At the HSE06 ΔSCF on r2SCAN+rVV10 geometries level, a C atom (bonded to 3 H and Si; C-Si 1.85 Å) of intact adsorbed SiMe3(NHSiMe3) on dried amorphous SiO2, with strained, exposed Si and 1.4 free OH per nm² (coverage 0.69 per nm²) (remark: not checked against measurements; one small patch, and a learned potential made the glass; the surface is metastable, as it has a lower form) shows a core-level C 1s binding-energy shift (relative to C bonded to 3 H and Si in gaseous SiMe3(NHSiMe3)) of 0.24 eV.